Calculated properties

crystal & symmetry & case & method & remark & result \\
\hline
amorphous In-Zn mixed oxide with a molar In-to-Zn ratio of 5:1 & - & O atom (neighbours Zn at 2.11 Å (which has 5 O), Zn at 2.16 Å (4 O), In at 2.17 Å (5 O), In at 2.18 Å (3 O); 2.62 Å from the defect) at an O vacancy (charge 0; the missing O was bonded to 2 In and 1 Zn; nearest metals In at 1.2 Å, In at 2.1 Å, Zn at 2.2 Å, Zn at 3.1 Å and In at 3.4 Å), 1 eV broadening, energies calibrated against the measured ZnO peak & LAK with a full core hole on r2SCAN geometries & not checked against measurements; a learned potential made the glass & peak cross-section of the O K-edge absorption (1st of 4 peaks) 1.01 Mb; peak cross-section of the O K-edge absorption (2nd of 4 peaks) 0.82 Mb; peak cross-section of the O K-edge absorption (3rd of 4 peaks) 0.44 Mb; peak cross-section of the O K-edge absorption (4th of 4 peaks) 0.52 Mb \\
Cu & #225 & (100) cleavage through a layer of substitutional Ga on Cu sites, Ga areal density 3.92 nm⁻², i.e. 1 per 4 in-plane primitive cells, uncharged cell, interlayer spacing 1.79 Å at the cut & DFT-r2SCAN & - & traction (at a rigid opening of 2.2 Å) 4.34 GPa \\
quartz-type GeO$_2$ & - & complex of hydrogen at an interstitial site and hydrogen at an interstitial site, charge 0, C2 symmetry, local vibrational mode: the 3rd highest of 5, a rattling of H2 mixed with its rotation, which is far from harmonic, in a phonon gap & RPBE at r2SCAN's lattice & its lab check passed, but had no case like this & harmonic wavenumber 707 cm-1 \\
Si(111), with one F on each top Si atom & - & etch step (*Si)SiF3 + Br(g) → *Si• + SiBrF3(g) (Br• breaking the last Si-Si back bond; once the site has reacted with 2 F2), 1.15 nm² cell & r2SCAN+rVV10 & this method missed its lab check on barriers; an adsorbed atom starts beneath the surface; semilocal DFT tends to lower or remove radicals' barriers & activation barrier (from the adsorbed state) 0.27 eV; reverse barrier (from the adsorbed products) 2.67 eV; overall barrier (largest rise from any state to a later one, desorption included) 0.41 eV \\
clean Ru(0001) & - & band of the rock of CH3 bonded to Ru and Si (the 2nd highest in wavenumber of 3 such; one mode per cell) at the reacting site before the step SiMe3* → SiMe2* + Me* (earlier: SiMe3(NMe2) dissociates at its bond to NMe2), A$_{cell}$ = 1.0 nm² & rev-vdW-DF2 & not checked against measurements & infrared intensity (per cell, field normal to the surface) 0.0 km/mol \\
IrSi & Pnma & interstitial F, F takes a site of Si and pushes that atom out, under 1 bar each of HF and H2, if no compound forms & r2SCAN+rVV10 on rescaled r2SCAN geometries & not checked against measurements & log10 of the solubility in F atoms per host atom (100 °C) -48.4; log10 of the solubility in F atoms per host atom (400 °C) -28.9; log10 of the solubility in F atoms per host atom (800 °C) -19.8 \\
α-Al$_2$O$_3$ & #167 & complex of carbon at the oxygen position and copper at an interstitial site, charge 0, spin 1/2, about C1 symmetry, nucleus: O with 4 Al at 1.85 to 2.10 Å and 1 Cu at 2.10 Å, 2.1 Å from the atom with the most spin & r2SCAN on HSE06 geometries & - & quadrupole coupling eQVzz/h of ¹⁷O 1.62 MHz; net spin on the atom (in its Voronoi cell) 0.031 electrons \\
LaF3(0001) & - & ligand transfer F* + Al(CH3)3 → CH3* + AlF(CH3)2, which hands CH3 to a top La atom (originally bonded to 9 F; already with 2 CH3 in place of as many F), 1.33 nm² cell & RPBE//r2SCAN+rVV10 & not checked against measurements & adsorption energy before reaction (negative if bound) -0.18 eV; reaction energy (from the separated reactants to the adsorbed products, before desorption) 0.95 eV \\
Ni$_3$Si & #221 & V_Ni–Br complex, Br coordination: 11 Ni + 1 Si, one Si shifted from Si site to Ni site, includes vacancy creation, reference states: gaseous Br$_2$ for Br, pure element for removed Ni & RPBE on rescaled r2SCAN geometries & not checked against measurements & solution energy (without zero-point energy) 4.71 eV; solution energy (with zero-point energy from r2SCAN) 4.73 eV \\
non-crystalline In–Ga–Zn oxide with [In]:[Ga]:[Zn] = 1:3:2 & - & O atom (neighbours Zn at 1.93 Å (which has 5 O), Ga at 1.94 Å (3 O), Zn at 2.10 Å (4 O), Zn at 2.10 Å (4 O); 3.27 Å from the defect) at an O vacancy (charge 0; the missing O was bonded to 2 Ga and 2 Zn; nearest metals Zn at 1.5 Å, Ga at 1.5 Å, Zn at 2.3 Å, Ga at 2.3 Å and Ga at 3.5 Å) & DFT-r2SCAN & such values missed their lab check; a learned potential made the glass & quadrupole coupling C_Q of ¹⁷O 2.88 MHz; field-gradient asymmetry η 0.60 \\
ZB InP & - & complex of nitrogen at the phosphorus position and phosphorus on the indium site, charge +1, spin 1/2, about C3v symmetry, nucleus: P with 1 P at 2.26 Å and 3 In at 2.61 to 2.65 Å, 4.57 Å from the atom with the most spin, mean of 3 alike & DFT-HSE06 & this charge is never the stable one; the isotropic part lacks core polarization & isotropic ³¹P hyperfine coupling a 5.28 MHz; axial ³¹P hyperfine coupling b (A∥ = a + 2b) 3.62 MHz \\
non-crystalline In–Ga–Zn oxide with [In]:[Ga]:[Zn] = 2:1:2 & - & O atom (bonded to 2 Ga and 2 Zn at 1.90 to 2.05 Å), pristine, quenched model 6 & LAK on r2SCAN geometries & such values missed their lab check; a learned potential made the glass & quadrupole coupling C_Q of ¹⁷O -2.28 MHz \\
hydroxylated (0001) surface of wurtzite ZnO with 5.6 bridging OH groups per nm² & - & Cl atom (bonded to Al, and to Zn of the surface; Cl-Al 2.38 Å, Cl-surface Zn 2.30 Å) of intact adsorbed AlCl3, 0.92 nm⁻² coverage & PBEsol ΔSCF on r2SCAN+rVV10 geometries & its lab check passed, but had no case like this; the slab has an unscreened polarization field; partly dissociated, with a bond stretched by over 18%; the slab's own field lowers the top's lines by roughly 0.2 eV against the substrate's; at best metastable, as a reacted form is lower; a bond of the surface opens & core-level Cl 2p3/2 binding energy (from the vacuum level of the adsorbate-free surface, calibrated to one measured line) 202.13 eV \\
amorphous Ga-Zn oxide (Ga:Zn = 1:5) & - & O atom (neighbours Ga at 1.93 Å (which has 4 O), Zn at 1.99 Å (4 O), Zn at 2.06 Å (5 O), Zn at 2.16 Å (4 O)), defect-free, quenched sample 6, 1 eV broadening, energy scale calibrated to ZnO's measured peak & r2SCAN with half a core hole & such values missed their lab check; a learned potential made the glass & onset of the O K-edge absorption (where the cross-section reaches 0.25 Mb) 532.40 eV; centroid of the O K-edge absorption (over 528 to 548 eV) 538.64 eV; peak energy of the O K-edge absorption (the only peak) 535.1 eV \\
hydroxylated monoclinic-phase HfO$_2$ ($\bar{1}$11), OH site density 2.3 per nm² terminal plus 2.3 per nm² bridging & - & reaction O-H* + Cu(dmap)2 → O-Cu(dmap)* + Hdmap (first ligand exchange; dmap = 1-dimethylamino-2-propoxo), lateral cell area of 1.31 nm² & r2SCAN+rVV10 & this method missed its lab check on barriers; the path ends above the lowest product, and the step's own rise may be far lower & overall barrier (largest rise from any state to a later one, desorption included) 2.15 eV \\
SiH4 adsorbed on Si-terminated NbSi2(10-12) precovered with 13.7 Si per nm² & - & 1.53 nm² cell & rev-vdW-DF2 & this method missed its lab check on clean surfaces; the layer has a lower arrangement that the search missed & adsorption energy (negative if bound) -0.29 eV \\